Relaxed structures from a DFT study of an O vacancy near the interface of SiO2 on the polar faces of 4H-SiC (model 3)

They can include metastable forms and reference structures, such as a clean host or a free molecule. Learned potentials proposed many of the starting structures, and made any amorphous part.

A periodic cell (C182H16O123Si238), relaxed in HSE06:
559
Lattice="10.6704 11.089 0 -11.524 11.089 0 -0.2774 0.1456 26.3739" pbc="T T T"
C 4.108 4.491 0.618
C 3.27 7.478 0.594
C 3.688 15.582 0.599
C 2.841 18.576 0.591
C -0.973 3.012 0.743
C -5.596 9.65 0.685
C 5.502 9.64 0.689
C -3.496 11.88 0.676
C 7.599 11.874 0.684
C -6.502 12.615 0.714
C 4.598 12.613 0.708
C -1.4 14.103 0.738
C -4.4 14.853 0.688
C 6.706 14.854 0.682
C 0.031 0.054 0.758
C 1.95 2.183 0.762
C 1.147 5.22 0.758
C -1.806 5.968 0.804
C -4.79 6.712 0.765
C 6.304 6.707 0.774
C 0.329 8.172 0.802
C -2.59 8.977 0.824
C 8.507 8.979 0.822
C -8.693 10.413 0.839
C 2.407 10.41 0.838
C -0.394 11.142 0.755
C 1.525 13.271 0.754
C 0.722 16.309 0.751
C -2.234 17.057 0.797
C -0.099 19.262 0.8
Si 3.282 13.84 1.24
Si -2.253 4.243 1.332
Si 2.858 5.738 1.277
Si -6.092 7.944 1.304
Si 5.004 7.937 1.312
Si -6.918 10.886 1.292
Si 4.182 10.883 1.289
Si -1.757 12.354 1.283
Si 9.338 12.353 1.286
Si -4.794 13.116 1.319
Si 6.305 13.116 1.317
Si -7.818 13.839 1.252
Si 0.295 14.587 1.345
Si -2.683 15.332 1.327
Si -5.687 16.069 1.314
Si 5.416 16.071 1.303
Si 2.434 16.829 1.265
Si 0.72 3.497 1.352
Si -0.111 6.456 1.379
Si -3.074 7.204 1.358
Si 2.026 8.657 1.378
Si -0.873 9.446 1.415
Si -3.926 10.184 1.371
Si 7.17 10.179 1.376
Si -0.538 17.545 1.374
Si -3.502 18.292 1.355
Si 1.597 19.749 1.38
Si -1.3 20.535 1.415
Si -9.905 11.633 1.631
Si 1.194 11.633 1.628
C 0.743 3.499 3.241
C -2.247 4.237 3.224
C 2.88 5.731 3.186
C -3.085 7.216 3.239
C -6.092 7.942 3.2
C 5.004 7.94 3.206
C -3.934 10.163 3.243
C 7.162 10.161 3.246
C -6.934 10.888 3.204
C 4.165 10.887 3.202
C -1.798 12.365 3.205
C 9.299 12.365 3.207
C -4.801 13.11 3.206
C 6.297 13.111 3.204
C -7.807 13.85 3.176
C 3.292 13.851 3.167
C 0.317 14.588 3.235
C -2.674 15.326 3.22
C -5.672 16.068 3.202
C 5.428 16.069 3.194
C 2.455 16.82 3.177
C -3.512 18.305 3.237
C -0.101 6.46 3.261
C 2.037 8.666 3.265
C -0.923 9.426 3.29
C -0.528 17.548 3.256
C 1.61 19.756 3.265
C -1.35 20.515 3.29
C -9.914 11.632 3.42
C 1.184 11.632 3.417
Si 2.454 4.002 3.836
Si -3.526 5.475 3.841
Si 4.578 6.215 3.838
Si 5.87 11.387 3.85
Si -3.088 13.598 3.84
Si 8.009 13.599 3.841
Si -6.092 14.344 3.825
Si 5.006 14.346 3.82
Si 2.029 15.091 3.828
Si -3.953 16.564 3.84
Si 4.153 17.305 3.83
Si 0.307 1.794 3.913
Si -0.536 4.737 3.868
Si 1.607 6.945 3.877
Si -1.375 7.697 3.885
Si -4.379 8.433 3.851
Si 6.718 8.431 3.853
Si -7.358 9.169 3.864
Si 3.739 9.169 3.866
Si 0.765 9.886 3.949
Si -2.221 10.653 3.876
Si 8.876 10.652 3.877
Si -5.227 11.386 3.85
Si -8.184 12.137 3.892
Si 2.915 12.138 3.888
Si -0.119 12.882 3.909
Si -0.963 15.825 3.862
Si 1.181 18.033 3.871
Si -1.802 18.785 3.882
Si 0.338 20.974 3.95
C 2.461 4.003 5.737
C -3.521 5.477 5.735
C 4.584 6.217 5.733
C -4.378 8.429 5.743
C 6.719 8.428 5.745
C -5.224 11.383 5.742
C 5.873 11.384 5.742
C -3.088 13.601 5.736
C 8.009 13.602 5.737
C -6.083 14.345 5.722
C 5.014 14.347 5.718
C 2.035 15.091 5.731
C -3.949 16.565 5.735
C 4.159 17.307 5.727
C 0.319 1.789 5.79
C -0.526 4.742 5.759
C 1.61 6.953 5.768
C -1.378 7.697 5.774
C -7.359 9.174 5.757
C 3.738 9.175 5.76
C 0.76 9.902 5.821
C -2.229 10.648 5.766
C 8.868 10.648 5.767
C -8.196 12.135 5.776
C 2.902 12.136 5.772
C -0.107 12.878 5.787
C -0.953 15.829 5.754
C 1.184 18.04 5.762
C -1.806 18.785 5.771
C 0.333 20.99 5.821
Si -4.801 13.111 6.349
Si 6.296 13.112 6.348
Si -5.66 16.073 6.35
Si 5.438 16.074 6.348
Si 0.757 3.516 6.388
Si -2.234 4.245 6.358
Si 2.886 5.723 6.379
Si -0.095 6.467 6.393
Si -3.09 7.202 6.369
Si -6.084 7.936 6.37
Si 5.012 7.937 6.373
Si 2.041 8.67 6.414
Si -0.954 9.416 6.415
Si -3.941 10.148 6.371
Si 7.155 10.149 6.37
Si -6.926 10.894 6.384
Si 4.171 10.895 6.384
Si -9.914 11.643 6.406
Si 1.184 11.643 6.405
Si -1.811 12.374 6.383
Si 9.285 12.374 6.384
Si -7.783 13.864 6.371
Si 3.314 13.864 6.367
Si 0.331 14.604 6.383
Si -2.661 15.333 6.355
Si 2.461 16.811 6.373
Si -0.522 17.554 6.387
Si -3.517 18.29 6.367
Si 1.614 19.758 6.41
Si -1.381 20.504 6.413
C -2.223 4.251 8.238
C -4.803 13.109 8.229
C 6.296 13.109 8.229
C 3.309 13.863 8.247
C -2.651 15.338 8.234
C -5.661 16.075 8.235
C 5.437 16.076 8.233
C -3.509 18.293 8.248
C 0.764 3.516 8.275
C 2.884 5.727 8.269
C -0.087 6.479 8.282
C -3.081 7.205 8.252
C -6.086 7.934 8.258
C 5.01 7.934 8.26
C 2.037 8.677 8.303
C -0.949 9.421 8.305
C -3.938 10.14 8.257
C 7.159 10.141 8.255
C -6.933 10.892 8.263
C 4.164 10.893 8.264
C -9.917 11.644 8.298
C 1.181 11.645 8.298
C -1.806 12.369 8.257
C 9.291 12.37 8.257
C -7.79 13.864 8.251
C 0.337 14.604 8.271
C 2.458 16.814 8.262
C -0.515 17.566 8.275
C 1.611 19.764 8.297
C -1.377 20.51 8.301
Si -3.939 3.755 8.83
Si -4.366 14.843 8.83
Si 2.043 2.284 8.918
Si -0.948 3.005 8.872
Si 4.153 4.491 8.888
Si 1.183 5.242 8.915
Si -1.794 5.982 8.881
Si -4.786 6.714 8.865
Si 6.31 6.713 8.864
Si 3.307 7.441 8.927
Si -2.649 8.917 8.923
Si -5.65 9.658 8.882
Si 5.447 9.658 8.882
Si -8.637 10.402 8.915
Si 2.46 10.404 8.919
Si -0.532 11.148 8.931
Si 10.564 11.148 8.929
Si -3.515 11.871 8.856
Si 7.584 11.872 8.858
Si -6.52 12.627 8.868
Si 4.579 12.627 8.867
Si 1.617 13.373 8.916
Si -1.375 14.094 8.869
Si 3.728 15.579 8.884
Si 0.756 16.33 8.908
Si -2.222 17.069 8.876
Si 2.882 18.527 8.92
Si -0.095 19.286 8.943
Si -3.079 20.005 8.917
Si 0.333 8.2 8.952
C -0.945 2.995 10.749
C -3.932 3.758 10.691
C -4.774 6.719 10.74
C -3.521 11.859 10.724
C 7.579 11.86 10.727
C -6.53 12.627 10.749
C 4.571 12.627 10.748
C -1.373 14.084 10.745
C -4.36 14.846 10.691
C -5.203 17.806 10.739
C -0.112 0.068 10.836
C 4.145 4.494 10.78
C 1.179 5.248 10.814
C -1.773 5.989 10.764
C 3.299 7.439 10.838
C -2.634 8.909 10.838
C -5.652 9.652 10.764
C 5.447 9.651 10.763
C -8.64 10.407 10.807
C 2.459 10.411 10.813
C -0.538 11.158 10.839
C -9.477 13.381 10.824
C 1.622 13.382 10.823
C 3.721 15.581 10.776
C 0.753 16.335 10.805
C -2.202 17.075 10.758
C 2.875 18.523 10.829
C -3.065 19.995 10.828
C 0.342 8.218 10.875
C -0.087 19.301 10.861
Si -2.213 4.251 11.3
Si -5.219 4.989 11.296
Si -4.801 13.113 11.27
Si 6.299 13.114 11.271
Si -2.64 15.339 11.3
Si -5.648 16.077 11.296
Si 0.741 3.521 11.407
Si -3.069 7.163 11.434
Si -6.07 7.921 11.383
Si 5.028 7.921 11.385
Si -3.94 10.141 11.38
Si 7.158 10.14 11.378
Si -6.924 10.894 11.384
Si 4.178 10.895 11.383
Si -9.915 11.651 11.432
Si 1.181 11.652 11.437
Si -1.86 12.385 11.413
Si 9.242 12.385 11.42
Si 0.315 14.61 11.4
Si -3.497 18.249 11.428
Si 2.873 5.709 11.479
Si -0.082 6.486 11.467
Si -9.045 8.699 11.488
Si 2.053 8.709 11.506
Si -0.938 9.448 11.529
Si -7.762 13.872 11.465
Si 3.339 13.871 11.463
Si 2.447 16.793 11.472
Si -0.511 17.57 11.457
Si -1.372 20.53 11.508
C -2.184 4.265 13.12
C -5.236 4.996 13.108
C -4.807 13.093 13.077
C 6.296 13.094 13.079
C -2.611 15.352 13.12
C -5.665 16.083 13.109
C 0.712 3.528 13.285
C -6.065 7.888 13.254
C 5.039 7.886 13.256
C -3.954 10.117 13.253
C 7.147 10.115 13.251
C -6.904 10.89 13.266
C 4.203 10.891 13.262
C -9.914 11.686 13.313
C 1.184 11.703 13.316
C -1.919 12.398 13.328
C 9.187 12.399 13.342
C 0.284 14.621 13.276
C 2.867 5.689 13.443
C -0.055 6.502 13.387
C -3.063 7.116 13.358
C -9.011 8.728 13.424
C 2.097 8.742 13.45
C -7.726 13.88 13.444
C 3.379 13.878 13.444
C 2.44 16.768 13.434
C -0.485 17.585 13.374
C -3.49 18.2 13.35
C -0.931 9.48 13.502
C -1.364 20.557 13.467
Si 0.242 1.804 13.829
Si -2.81 2.666 13.842
Si -4.352 8.36 13.831
Si 6.751 8.357 13.83
Si -5.198 11.43 13.758
Si 5.907 11.431 13.76
Si -0.197 12.901 13.811
Si -3.24 13.752 13.838
Si -0.58 4.771 13.88
Si -3.556 5.273 13.865
Si 4.64 6.146 13.856
Si -8.161 12.121 13.91
Si 2.943 12.12 13.9
Si -5.871 14.398 13.873
Si 5.23 14.4 13.872
Si -1.006 15.859 13.88
Si -3.984 16.359 13.863
Si 4.21 17.235 13.85
Si 2.39 3.922 14.036
Si 1.655 7.016 14.048
Si -1.378 7.698 14.018
Si -7.236 9.168 13.952
Si 3.875 9.171 13.957
Si -2.319 10.676 13.99
Si 8.784 10.669 13.984
Si 1.963 14.999 14.032
Si 1.225 18.091 14.03
Si -1.805 18.78 14.002
Si -10.286 10.001 14.058
Si 0.84 10.04 14.149
C -3.929 3.739 15.085
C -4.357 14.825 15.084
O 0.094 1.867 15.439
O -5.076 11.656 15.372
O 6.037 11.654 15.375
O -0.394 12.973 15.416
O -0.892 4.833 15.508
O 4.87 5.937 15.465
O -6.23 5.951 15.459
H -1.4 7.656 15.5
O -4.382 8.264 15.455
O 6.726 8.251 15.454
O -8.102 11.936 15.532
O 2.976 11.88 15.514
O -1.297 15.925 15.514
H -1.825 18.75 15.484
O -6.861 9.147 15.582
O 4.254 9.143 15.584
O -2.639 10.701 15.624
O 8.469 10.682 15.617
O 2.045 3.639 15.666
O 1.755 7.231 15.691
O -10.081 10.253 15.703
O 1.617 14.682 15.657
O 1.329 18.288 15.669
H -3.925 3.734 16.169
H -4.351 14.817 16.168
Si -3.991 11.116 16.438
Si 1.859 11.147 16.448
Si 7.124 11.105 16.437
Si 1.01 2.649 16.506
Si 5.574 8.741 16.477
Si -5.538 8.752 16.475
Si 0.563 13.7 16.487
Si -9.126 11.263 16.585
Si -0.588 4.877 17.092
Si 4.723 6.045 17.059
Si -6.375 6.058 17.053
Si -0.992 15.959 17.101
Si 1.862 6.75 17.236
O 1.2 12.436 17.245
Si 1.439 17.846 17.222
O 6.319 9.949 17.259
O -4.794 9.959 17.26
O -9.82 12.542 17.324
O -0.009 3.421 17.496
O 0.597 5.85 17.49
O 3.188 5.884 17.469
O -5.871 7.541 17.489
O 5.234 7.528 17.488
O -3.628 12.3 17.452
O 7.504 12.286 17.451
O -0.415 14.497 17.498
O 0.188 16.934 17.508
O 2.764 16.979 17.469
O 2.584 10.43 17.715
O -8.381 10.54 17.807
O -6.015 15.944 17.793
O 5.092 15.959 17.776
O -1.774 5.49 18.013
O -2.177 16.568 18.027
O 1.397 18.938 18.412
O 1.814 7.813 18.451
Si 7.181 12.756 18.939
Si -3.925 12.747 18.952
O -4.481 14.261 19.012
O 6.603 14.261 18.978
Si -5.792 15.187 19.201
Si 5.292 15.184 19.174
Si 2.535 10.511 19.336
Si -1.487 6.257 19.439
O -0.609 7.635 19.425
Si -8.512 10.531 19.42
Si -1.903 17.362 19.442
O -1.008 18.731 19.424
O -7.048 14.261 19.63
O 4.027 14.257 19.571
Si 0.887 8.202 19.733
O -5.002 11.767 19.675
O 6.107 11.767 19.651
Si 0.489 19.304 19.714
O 3.811 9.624 19.841
O -9.933 9.825 19.831
O 1.135 9.812 19.829
O -2.528 12.653 19.765
O 8.562 12.705 19.782
O -7.262 9.612 19.91
O 2.619 12.023 19.947
O -2.939 6.661 19.997
O -3.361 17.796 19.963
O -8.453 12.025 20.06
O -5.128 5.198 20.325
O -0.699 5.16 20.349
O -5.528 16.308 20.33
O -1.143 16.279 20.391
O -5.226 7.848 20.523
O 5.847 7.867 20.475
Si 3.387 13.256 20.683
Si -4.336 6.527 20.784
Si -7.673 13.268 20.758
Si -4.756 17.661 20.756
Si -6.321 8.927 21.033
Si 4.742 8.942 20.977
O 1.317 7.617 21.191
O 0.937 18.712 21.165
Si -5.245 11.684 21.285
Si 5.828 11.689 21.255
Si -2.46 12.73 21.371
Si 8.598 12.786 21.389
O 4.556 12.614 21.603
O -5.511 10.153 21.734
O 5.552 10.159 21.694
O -6.494 12.626 21.666
O 2.471 14.136 21.683
O -1.703 3.191 21.834
Si -0.749 4.488 21.815
O -8.593 14.143 21.75
O -2.057 14.214 21.8
Si -1.174 15.554 21.831
O -7.289 8.137 22.046
O 3.775 8.151 21.993
O -1.411 11.682 21.995
O 9.667 11.759 22.017
O -3.918 12.312 21.964
O 7.138 12.333 21.957
O 2.782 5.702 22.09
O 2.372 16.79 22.085
Si 2.455 7.279 22.293
O -4.399 17.509 22.331
Si 2.043 18.366 22.296
O 0.692 4.127 22.418
O -3.989 6.333 22.358
O 0.276 15.242 22.438
Si 2.29 4.253 22.616
Si 1.881 15.334 22.593
O -1.44 5.569 22.776
O -1.926 16.548 22.832
O -2.31 9.581 23.281
O 8.743 9.655 23.283
Si -2.844 5.961 23.425
Si -3.297 17.093 23.426
Si -1.592 11.023 23.451
Si 9.489 11.081 23.462
O 2.036 7.588 23.863
O 1.593 18.692 23.856
O -0.125 11.041 24.124
O -11.234 11.059 24.127
O 2.685 4.189 24.202
O 2.315 15.252 24.169
O -2.489 7.237 24.327
O -2.823 18.376 24.268
Si -3.036 8.721 24.441
Si -3.446 19.826 24.435
O -3.289 4.844 24.475
O -4.643 8.665 24.528
O -2.518 11.865 24.459
O 8.586 11.939 24.48
O -3.879 16.086 24.516
O 6.475 8.598 24.555
O -6.29 15.131 24.642
O 4.872 15.26 24.611
O -7.137 9.115 24.698
O 3.984 9.077 24.692
O -5.174 11.145 24.693
O 5.968 11.072 24.68
O 6.65 13.489 24.686
O -4.306 13.553 24.672
O 4.082 6.373 24.771
O 3.633 17.495 24.763
Si 3.896 4.793 25.12
Si -7.933 7.737 25.053
Si 3.182 7.706 25.057
Si 3.49 15.91 25.099
Si 5.398 9.648 25.211
Si -5.721 9.699 25.204
Si -3.935 12.091 25.197
Si 7.15 12.07 25.209
Si -4.791 14.968 25.211
Si 6.335 14.956 25.202
Si -10.708 11.492 25.58
Si 0.393 11.486 25.576
O 1.361 1.971 25.736
O 0.933 13.056 25.729
O -2.538 9.392 25.814
O 8.558 9.412 25.814
O -9.362 10.558 25.806
O 1.742 10.556 25.805
H -1.214 3.183 26.02
H 0.815 5.358 26.035
H -5.047 6.863 26.045
H -6.775 12.745 25.99
H 4.33 12.74 25.984
H -1.642 14.27 26.015
H 0.387 16.447 26.027
H -2.053 6.133 26.089
H 6.046 6.852 26.054
H 0.049 8.328 26.079
H -2.481 17.222 26.081
H -0.379 19.42 26.078
